Simulation summary

Formula  Space group  Case  Method  Full width at half height of the defect luminescence band at 300 K [eV]  Defect Huang-Rhys factor S
hexagonal Bi2Ge3O9  P6_3/m  Zn substituting for Bi  the study of a defect (r2SCAN, along one configuration coordinate)  0.78  30.9
monoclinic C6H12O  Pc  vanadium substituting for C  the study of a defect (r2SCAN+rVV10, along one configuration coordinate)  0.67  8.4